DFT results

| Formula | System | Functional | Remark | Result |
|---|---|---|---|---|
| pristine Ru(0001) | reaction MoCl5 → MoCl4* + Cl* at a full inhibitor layer of trimethoxy(propyl)silane (bound by Si(nPr)(OMe)3 → SiC6H15O3* + ½ H2; 1.9 per nm²), less one molecule per cell,, 1.57 nm² cell | r2SCAN+rVV10 | - | transition-state Mo–Cl distance (reacting atoms) 3.00 Å; transition-state Cl–Ru distance (reacting atoms) 2.42 Å |
| bare W(110) | reaction MoCl5 → MoCl4* + Cl* at a full inhibitor layer of trimethoxy(phenyl)silane (bound by SiPh(OMe)3 → SiC9H13O3* + ½ H2; 1.3 per nm²), less one molecule per cell,, 1.48 nm² cell | r2SCAN+rVV10 | an unconfirmed saddle | transition-state Mo–Cl distance (reacting atoms) 2.78 Å; transition-state Mo–W distance (reacting atoms) 2.78 Å; transition-state Cl–W distance (reacting atoms) 2.79 Å |
| pristine Pt(111) | reaction MoO2Cl2 → MoO2Cl* + Cl* at a full inhibitor layer of acetylacetone (enol) (bound by Hacac → C5H7O2* + ½ H2; 2.4 per nm²), less one molecule per cell,, 1.67 nm² cell | r2SCAN+rVV10 | - | transition-state Mo–Cl distance (reacting atoms) 3.00 Å; transition-state Mo–Pt distance (reacting atoms) 2.47 Å; transition-state Cl–Pt distance (reacting atoms) 2.32 Å |
| pristine Mo(110) | reaction MoO2Cl2 → MoO2Cl* + Cl* at a full inhibitor layer of butylamine (bound by BuNH2 → C4H10N* + ½ H2; 5.9 per nm²), 1.54 nm² cell | r2SCAN+rVV10 | the inhibitors move aside, over an unknown barrier | shorter reacting Mo–Cl bond distance at the saddle point 2.60 Å; longer reacting Mo-Cl distance at the transition state 2.85 Å; interatomic distance of the reacting Mo–Mo pair in the TS geometry 2.81 Å |